- CaSbSr (space group I4/mmm), at 4 GPa: DFT (PBEsol) volume 30.3 Å³/atom
- N3Zr4 (space group I4/mmm): DFT (PBEsol) volume 13.5 Å³/atom
- CuSi (space group Immm), at 7.5 GPa: DFT (r2SCAN) volume 13.1 Å³/atom
- ErLuO8V2 (space group I-4): PET-OMat-S (machine-learned potential) volume 11.7 Å³/atom
- LaLuO3 (space group Pnma), +1% biaxial strain in the (001) plane: PET-MAD-S 1.6 (machine-learned potential) volume 14.6 Å³/atom
- BaCd2 (space group P6/mmm): MS-B86bl (remark: doubtful: it relaxed to a cell whose proportions differ from the given one's by over 8%) volume 34.4 Å³/atom
- Ag2Zn2In2Te3Se3 (space group P1): PET-OMAD-S (machine-learned potential) volume 28.4 Å³/atom
- Cu3IrMg4 (space group P4/mmm): DFT (PBEsol) volume 14.9 Å³/atom
- CuMg (space group Cmcm): PET-OMAD-S (machine-learned potential) volume 15.8 Å³/atom
- PdPtScZn (space group I-4m2): SCAN+rVV10 volume 15.2 Å³/atom
- Cd3STe2 (space group Imm2): hybrid DFT (HSE06) volume 31.7 Å³/atom
- Cd2SnSe2S2 (space group Fmm2): DFT (LDA) volume 25.7 Å³/atom